DFT results

Q: What does hybrid DFT (HSE06) give for triclinic Bi$_7$Zn$_{16}$AlV$_8$O$_{48}$ [P1]?
A: The calculated band gap including spin-orbit coupling is 3.89 eV.

Q: What does HSEsol give for NaAg15Al16Te8Se24 [P1]?
A: The calculated band gap including spin-orbit coupling is 2.08 eV, the ρ$_{calc}$ is 5.08 g/cm^3 and the decomposition energy ΔE$_d$ (compound minus competing phases) is 17 meV atom⁻¹.